W3Se4STe (space group Cm), at 4 GPa; optPBE-vdW; calculated min. direct gap 1.474 eV
plutonium triiodide (PuI$_3$), isolated sheet; r2SCAN; electron affinity χ 5.35 eV
Al1 La1 O6 P2 (space group R$\bar{3}$m); PBEsol (remark: doubtful); directionally averaged hole effective mass (harmonic mean) 1.823 mₑ
Cd4 O8 Si1 Sn1 (space group P2/m); LAK; m$_e$* 0.20 mₑ